Within r2SCAN on HSE06 geometries, zinc at the zirconium position in monoclinic ZrO2 (space group P21/c, #14) (charge -1, spin 1/2, about C1 symmetry, nucleus: Zr with 7 O at 2.06 to 2.28 Å, 2.13 Å from the atom with the most spin) (remark: this charge is never the stable one) is found to have a quadrupolar coupling constant of ⁹¹Zr of 18.8 MHz and a Voronoi spin population of the atom of -0.010 electrons.

Interstitial Rh in Ta (space group Im-3m) was studied in r²SCAN, where its Bader charge on Rh equals -1.60 e, its local magnetic moment on Rh equals 0 Bohr magnetons, its relaxation volume equals 22.6 Å^3 and its shortest Rh-Ta interatomic distance equals 2.30 Å.

Mg impurity at the fcc Rh Σ9 (114)[1-10] symmetric tilt GB (substituting for Rh, 3.26 solute atoms per nm²) was studied in r2SCAN + Landauer transport (remark: this method missed its lab check on pure metals' clean boundaries; may not be converged), where its increase in resistance-area product over the clean boundary equals 0.197 fΩ m², its RA product equals 0.607 fΩ m², its average reflection probability R equals 59.0 % and its Landauer conductance per unit area equals 0.9719 ×10¹⁵ S/m².

Within BEEF-vdW on rev-vdW-DF2 geometries, an ordered monolayer of the phosphonic acid C8H19O3P (R-PO(OH)2 → RPO3H* + ½ H2, R = octyl) on bare Ti(0001) substrate (4.49 molecules per nm², 1 per cell) (remark: not checked against measurements; r2SCAN+rVV10's magnetism here may be an artefact) is found to have a work function Φ of the uncoated substrate of 4.54 eV.